Simulation summary

Q: What does DFT (PBE) give for AgAl2Au (Cmmm)?
A: The atomic volume is 18 Å3/atom.

Q: What does PBE+D3(BJ) give for As8Te9 (R-3m)?
A: The N(E) within ~0.4 eV of EF is 0.207 states/eV per atom.

Q: What does PET-OMAD-S (machine-learned potential) give for ZrMoN2 (P-6m2) (+0.5% biaxial strain in the (0001) plane)?
A: The atomic volume is 13 Å3/atom.

Task: estimate the rev-vdW-DF2 result for PbGeO2 (P4mm).
Answer: electron effective mass m* 0.29 m_e

Q: What does SevenNet-l3i5 (machine-learned potential) give for HfV3O8 (Immm)?
A: The atomic volume is 11 Å3/atom.

Q: What does MACE-MPA-0 (machine-learned potential) give for BaSrHfTiO6 (P42/mmc)?
A: The elastic modulus C44 is 98.91 GPa.

Q: What does DFT (PBE) give for GaAlPSb (I212121) (+5.4% shear strain between [100] and [001])?
A: The harmonic average of the effective mass of holes over crystal directions is 0.144 m_e, the elastic strain energy is 10.37 meV/atom and the shearing stress (τ) is 2.441 GPa.

Task: estimate the DFT-LDA result for GaInAsSb (R3m) (+4.5% uniaxial strain along [0001], other dimensions held).
Answer: lowest zone-center optical phonon frequency (negative if imaginary) 47.64 cm⁻¹